crystal, symmetry, functional, cell volume per atom [Å3/atom]
CoRh7Ru6, P3m1, MACE-MPA-0 (machine-learned potential), 13.8